Formula & Space group & Theory & Cell length a [Å] & Unit-cell parameter b [Å] & c-axis length [Å] & Density [g/cm^3] & avg. NN distance r$_{NN}$ [Å] & Lattice parameter β (conventional cell) [deg] \\
\hline
Ga3Al3N5As & Cm & DFT (PBE) & 12.33 & 3.298 & 7.877 & 4.688 & 1.986 & 105.7 \\